Within optB88-vdW, the cesium tin mercury bromide Cs2SnHgBr6 (space group R-3, #148) (+1.2% biaxial strain in the (0001) plane) is found to have a theoretical minimum direct energy gap of 1.145 eV.